DFT results

4H-SiC (P63mc), C on Si's site next to Mg on Si's site, in its lowest form at each charge
functional: HSE06 hybrid DFT
remark: not checked against measurements
relaxation volume (charge -2, Fermi level at the valence band top): -2.1 Å³
relaxation volume (charge -2, Fermi level at the conduction band bottom): -2.8 Å³
slope of the formation energy with tensile biaxial strain in the (001) plane (charge -2, Fermi level at the valence band top): 91 meV/%
slope of the formation energy with tensile strain under uniaxial stress along [100] (charge -2, Fermi level at the valence band top, minimum over orientations): 9 meV/%
slope of the formation energy with tensile strain under uniaxial stress along [100] (charge -2, Fermi level at the valence band top, maximum over orientations): 54 meV/%

m-hafnium(IV) oxide, complex formed by titanium incorporated on the hafnium sublattice and sulfur incorporated on the oxygen sublattice, in its lowest form at each charge
functional: r2SCAN meta-GGA
remark: not checked against measurements
relaxation volume (charge -2, Fermi level at the valence band top): 6.1 Å³
relaxation volume (charge -2, Fermi level at the conduction band bottom): 4.3 Å³